Computed values

| Crystal | Symmetry | System | Theory | Remark | Result |
|---|---|---|---|---|---|
| NbTa₂P (010) surface | No. 63 | slab thickness = 14.4 Å | r²SCAN+SOC | - | E_vac − E_F 4.43 eV |
| Ga₂YSb | No. 123 | neutral antisite Y on the Sb sublattice (Y_Sb), periodic cell with 32 atoms | r²SCAN | - | DOS near E_F (about ±0.4 eV) 0.411 states/eV per atom |
| Sr3Rh2Zn | R-3c | neutral Zn vacancy, 24-atom cell, from the pure elements | r²SCAN+SOC | doubtful: it includes the strain energy of another functional's geometry | E_form 1.48 eV |
| HfTiMnRh | P4mm | - | HSE | doubtful: it includes the strain energy of another functional's geometry | heat of formation -0.36 eV atom⁻¹ |
| Al₄InAsSb₃P | No. 8 | - | r²SCAN | - | atomic volume 27.2 A^3/atom |
| AuCu5Zn2 | Pbam | Ni substituting for Au, 1 in 4 | HISS | - | DOS near E_F (about ±0.4 eV) 0.208 states/eV per atom |
| BiTaO₄ (bismuth tantalate) | No. 2 | Ru replacing Ta (Ru_Ta) (site 1 of 2), 1/4 substitution | LDA | doubtful: it includes the strain energy of another functional's geometry | substitution energy E_sub 7.43 eV |
| PtPdSi | Pnma | neutral Pd-on-Pt antisite, 24-atom cell, from the pure elements | rMS-RPBEl | doubtful: it includes the strain energy of another functional's geometry | E_form 0.08 eV |
| Sn₂SiGeS₄Se₄ | No. 2 | - | HSE06+D3 | - | calculated E_g 0.82 eV |
| In₃Au₂PtY₃ (101̄0) surface | No. 189 | slab thickness = 19.9 Å | GGA-PBEsol | - | surface formation energy 1.49 J/m2 |
| ordered LaP₀.₅As₀.₅ (112̄0) surface | No. 166 | slab thickness = 4.3 Å | r²SCAN | - | electron affinity 2.39 eV |
| Rb2MgCl2I2 | I4/mmm | (100) surface, 10.2 Å film | HSE | - | calculated min. direct gap 4.270 eV |
| TiFe2Al5 | I4/mmm | (100) surface, 9.8 Å film | HSE | - | E_vac − E_F 4.37 eV |
| ZrGe₃ (001) surface | No. 63 | slab thickness = 5.7 Å | HSE | - | E_vac − E_F 4.38 eV |
| RuAl2 | Fddd | Tl substituting for Al, 25% Tl | r²SCAN | - | unit-cell parameter a 4.890 angstrom; cell length b 8.346 angstrom; lattice parameter c 8.994 angstrom; ⟨d⟩ from the doped site to its 10 NNs 2.756 angstrom; ΔV/V (per-atom volumes) 11.23 % |
| Ti₂ZrC₃ | No. 139 | - | r²SCAN | - | unit-cell parameter a 3.174 angstrom; lattice parameter c 13.37 angstrom |
| CoAl | P3m1 | (11-20) surface, 8.0 Å film | PET-OMat-S (machine-learned potential) | - | surface formation energy 1.61 J/m2 |
| NbTa₂ (100) surface | No. 139 | slab thickness = 6.6 Å | HSE | doubtful: it includes the strain energy of another functional's geometry | surface formation energy 2.79 J/m2 |
| SrAuZnGa2 | I-4m2 | neutral H interstitial, 25-atom cell, from the pure elements | HSE | doubtful: it includes the strain energy of another functional's geometry | E_form 0.17 eV |
| Zn₈PdCa₃ | No. 12 | Na replacing Ca (Na_Ca) (16-fold site), 1/9 substitution | optPBE-vdW | - | substitution energy E_sub 0.77 eV |
| AcCN₂F (010) surface | No. 11 | slab thickness = 12.3 Å | HSE | - | surface formation energy 0.65 J/m2 |
| Ga₃In₄Sr | No. 123 | Al replacing Ga (Al_Ga) (5-fold site), 1/12 substitution | r²SCAN | - | DOS near E_F (about ±0.4 eV) 0.313 states/eV per atom |
| CdRb₂Cl₂Br₂ | No. 139 | neutral Cu interstitial (Cuᵢ), periodic cell with 35 atoms | HSE | - | calculated largest spacing between adjacent energy levels near the Fermi level 2.243 eV; maximum local spin moment 0.082 μ_B |
| Bi₂IrZr₆ | No. 189 | - | SCAN | doubtful: it includes the strain energy of another functional's geometry | heat of formation -0.65 eV atom⁻¹ |
| Al₄Cu₂Fe | No. 139 | - | PET-OMAD-S (machine-learned potential) | - | atomic volume 13.7 A^3/atom |
| AgRb₂Cl₇ (010) surface | No. 12 | slab thickness = 10.3 Å | HSE | - | surface formation energy 0.10 J/m2 |
| ordered SrGa₀.₅Al₃.₅ | No. 115 | neutral antisite Al on the Ga sublattice (Al_Ga), periodic cell with 40 atoms | optB88-vdW | - | DOS near E_F (about ±0.4 eV) 0.265 states/eV per atom |
| BiCuBaAs | No. 129 | - | GGA-PBEsol | - | heat of formation -0.56 eV atom⁻¹ |
| HfTiN2 | R-3m | neutral Ti-on-Hf antisite, 28-atom cell | r²SCAN+SOC | - | DOS near E_F (about ±0.4 eV) 0.409 states/eV per atom |
| Zr3NbC2N2 | P-6m2 | (11-20) surface, 6.3 Å film | GGA-PBEsol | - | E_vac − E_F 3.60 eV |
| TiCuSrH₆ | No. 216 | neutral antisite Ti on the Sr sublattice (Ti_Sr), periodic cell with 36 atoms | BLYP | - | DOS near E_F (about ±0.4 eV) 0.261 states/eV per atom; spin polarization P close to the Fermi level 41.96 %; total spin moment m_s of the cell 6 μ_B; maximum local spin moment 2.229 μ_B |
| In₂Ni₃PdZr₂ | No. 115 | neutral Ni-site vacancy (V_Ni) (site 3 of 3), vs. pure elements, 32 atoms/cell | r²SCAN | - | E_form 0.52 eV |